Computed values

1. rhombohedral InTaS2 (R3m): r2SCAN+rVV10 formation energy -1.00 eV/atom